DFT results

| Formula | System | Theory | Remark | Result |
|---|---|---|---|---|
| 4H-silicon carbide | boron at the carbon position complexed with gallium at the silicon position (B_C–Ga_Si), 4H polytype, charge -1, spin 1/2, on the hexagonal site of Si and the quasi-cubic site of C, about Cs symmetry, nucleus: B with 3 Si at 1.91 Å and 1 Ga at 2.12 Å, part of the defect and with the most spin | r2SCAN on HSE06 geometries | in a test radical the isotropic part was over 25% off the all-electron value | isotropic ¹¹B hyperfine coupling constant 40.3 MHz; ¹¹B anisotropic hyperfine constant b (A∥ = a + 2b) 28.0 MHz |
| hexagonal boron nitride | nitrogen-on-boron antisite complexed with a nitrogen-on-boron antisite (N_B–N_B), at the measured lattice, charge -1, spin 1/2, about C1 symmetry, nucleus: B with 3 N at 1.43 to 1.45 Å, 2.43 Å from the atom with the most spin | DD-PBE0 on HSE06 geometries | a lower, rearranged state exists | isotropic ¹¹B hyperfine coupling constant 17.2 MHz; ¹¹B anisotropic hyperfine constant b (A∥ = a + 2b) 2.12 MHz; boron-11 quadrupole coupling constant (QCC) 3.59 MHz; Voronoi atomic spin population ρ 0.012 electrons |